Q: What does HSE give for the N-Al pair (N_O–Al_Hf) in monoclinic hafnium oxide [P2_1/c] (charge -1, spin 1/2, on the O site with 3 Hf at a mean 2.08 Å, about C1 symmetry, nucleus: O with 4 Hf at 2.12 to 2.27 Å, 3.03 Å from the atom with the most spin) (remark: this charge is never the stable one)?
A: The net p spin on the atom (in its PAW sphere) is 0.009 electrons.

Q: What does HSE give for the O-Ge pair (O_i–Ge_Si) in α-quartz silica [P3_221] (charge -1, spin 1/2, about C1 symmetry, nucleus: O with 1 Si at 1.60 Å and 1 Ge at 1.76 Å, 2.65 Å from the atom with the most spin)?
A: The net p spin on the atom (in its PAW sphere) is -0.003 electrons.

Q: What does HSE give for the N-Li pair (N_O–Li_Zn) in monoclinic InGaZnO4 (IGZO) [P2/m] (Ga and Zn ordered in rows, charge -1, spin 1/2, on the O site with 2 Ga and 2 Zn at a mean 2.03 Å, about Cs symmetry, nucleus: O with 2 Ga at 1.85 to 2.09 Å, 1 Zn at 1.95 Å and 1 Li at 1.99 Å, 2.78 Å from the atom with the most spin, mean of 2 alike)?
A: The net p spin on the atom (in its PAW sphere) is 0.021 electrons.

Q: What does HSE give for interstitial Ta in β-Si3N4 [P63/m] (charge -2, spin 1/2, about C1 symmetry, nucleus: N with 3 Si at 1.73 to 1.74 Å, 3.4 Å from the atom with the most spin) (remark: a lower, rearranged state exists)?
A: The net p spin on the atom (in its PAW sphere) is 0.006 electrons.

Q: What does HSE give for a Cu-on-Al substitution (Cu_Al) in alpha-alumina (charge 0, spin 1, about C3 symmetry, nucleus: O with 3 Al at 1.86 to 1.97 Å and 1 Cu at 2.00 Å, 2.0 Å from the atom with the most spin, mean of 3 alike)?
A: The net p spin on the atom (in its PAW sphere) is 0.127 electrons.

Q: What does HSE give for the vacancy-Al pair (Vac_Ga–Al_Ga) in wurtzite gallium nitride (charge -1, spin 1, about C1 symmetry, nucleus: N with 3 Ga at 1.86 to 1.87 Å, 3.47 Å from the atom with the most spin)?
A: The net p spin on the atom (in its PAW sphere) is 0.051 electrons.

Task: estimate the HSE result for a Mg-on-Ti substitution (Mg_Ti) in rutile titanium dioxide (charge -1, spin 1/2, about Cs symmetry, nucleus: Ti with 6 O at 1.85 to 2.10 Å, 2.1 Å from the atom with the most spin) (remark: this charge is never the stable one).
Answer: net p spin on the atom (in its PAW sphere) -0.003 electrons and net d spin on the atom (in its PAW sphere) -0.021 electrons